Task: estimate the derived from HSE06, and from the study of self-trapping (r2SCAN, with the carrier's self-interaction removed), with any spin-orbit correction result for Na<sub>4</sub>Al<sub>3</sub>HSi<sub>3</sub>O<sub>12</sub> [P-43n, #218].
Answer: calculated E<sub>g</sub> (incl. any SOC shift) − STH level depth 3.20 eV

Task: estimate the derived from HSE06, and from the study of self-trapping (r2SCAN+rVV10, with the carrier's self-interaction removed), with any spin-orbit correction result for Rb2CdBr2F2 [I4/mmm].
Answer: calculated E<sub>g</sub> (incl. any SOC shift) − STH level depth 3.02 eV

Q: What does derived from HSE06, and from the study of self-trapping (r2SCAN+rVV10, with the carrier's self-interaction removed), with any spin-orbit correction give for K<sub>5</sub>(CN<sub>2</sub>)<sub>2</sub>(NH<sub>2</sub>) [Pccn, #56]?
A: The calculated E<sub>g</sub> (incl. any SOC shift) − STH level depth is 2.79 eV.

Task: estimate the derived from HSE06, and from the study of self-trapping (r2SCAN, with the carrier's self-interaction removed), with any spin-orbit correction result for HgBeF4 [P21/c].
Answer: calculated E<sub>g</sub> (incl. any SOC shift) − STH level depth 0.81 eV

Q: What does derived from HSE06, and from the study of self-trapping (r2SCAN+rVV10, with the carrier's self-interaction removed), with any spin-orbit correction give for K<sub>5</sub>In(CN<sub>2</sub>)<sub>3</sub> [P1, #1]?
A: The calculated E<sub>g</sub> (incl. any SOC shift) − STH level depth is 1.82 eV.

Task: estimate the derived from HSE06, and from the study of self-trapping (r2SCAN+rVV10, with the carrier's self-interaction removed), with any spin-orbit correction result for Na<sub>7</sub>Mg<sub>8</sub>CdOF<sub>23</sub> [Pm, #6].
Answer: calculated E<sub>g</sub> (incl. any SOC shift) − STH level depth 1.56 eV

Q: What does derived from HSE06, and from the study of self-trapping (r2SCAN+rVV10, with the carrier's self-interaction removed), with any spin-orbit correction give for K<sub>3</sub>LiMg<sub>4</sub>Te<sub>4</sub>Cl<sub>4</sub> [P-43m, #215]?
A: The calculated E<sub>g</sub> (incl. any SOC shift) − STH level depth is 2.08 eV.

Q: What does derived from HSE06, and from the study of self-trapping (r2SCAN+rVV10, with the carrier's self-interaction removed), with any spin-orbit correction give for SnSO4 [Pnma]?
A: The calculated E<sub>g</sub> (incl. any SOC shift) − STH level depth is 2.97 eV.

Task: estimate the derived from HSE06, and from the study of self-trapping (r2SCAN, with the carrier's self-interaction removed), with any spin-orbit correction result for K<sub>6</sub>Si<sub>2</sub>H<sub>5</sub>S<sub>4</sub>F [P1, #1].
Answer: calculated E<sub>g</sub> (incl. any SOC shift) − STH level depth 1.07 eV

Task: estimate the derived from HSE06, and from the study of self-trapping (r2SCAN+rVV10, with the carrier's self-interaction removed), with any spin-orbit correction result for KNaIn<sub>2</sub>F<sub>6</sub> [Pc, #7].
Answer: calculated E<sub>g</sub> (incl. any SOC shift) − STH level depth 1.37 eV

Task: estimate the derived from HSE06, and from the study of self-trapping (r2SCAN+rVV10, with the carrier's self-interaction removed), with any spin-orbit correction result for Rb6In2NHS5 [P1].
Answer: calculated E<sub>g</sub> (incl. any SOC shift) − STH level depth 1.66 eV

Q: What does derived from HSE06, and from the study of self-trapping (r2SCAN, with the carrier's self-interaction removed), with any spin-orbit correction give for Dy<sub>12</sub>TiSi<sub>11</sub>O<sub>41</sub> [Cm, #8] (remark: 4f levels left out)?
A: The calculated E<sub>g</sub> (incl. any SOC shift) − STH level depth is 1.92 eV.

Task: estimate the derived from HSE06, and from the study of self-trapping (r2SCAN, with the carrier's self-interaction removed), with any spin-orbit correction result for Si3TeO9 [P63/m].
Answer: calculated E<sub>g</sub> (incl. any SOC shift) − STH level depth 3.25 eV

Q: What does derived from HSE06, and from the study of self-trapping (r2SCAN, with the carrier's self-interaction removed), with any spin-orbit correction give for ordered In<sub>0.5</sub>Al<sub>0.5</sub>Cl<sub>2</sub> [I4<sub>1</sub>/a, #88]?
A: The calculated E<sub>g</sub> (incl. any SOC shift) − STH level depth is 2.42 eV.

Task: estimate the derived from HSE06, and from the study of self-trapping (r2SCAN+rVV10, with the carrier's self-interaction removed), with any spin-orbit correction result for Rb<sub>15</sub>Ga(BF<sub>4</sub>)Br<sub>15</sub> [R3m, #160].
Answer: calculated E<sub>g</sub> (incl. any SOC shift) − STH level depth 1.80 eV

Q: What does derived from HSE06, and from the study of self-trapping (r2SCAN+rVV10, with the carrier's self-interaction removed), with any spin-orbit correction give for TlInF4 [P21/m]?
A: The calculated E<sub>g</sub> (incl. any SOC shift) − STH level depth is 1.82 eV.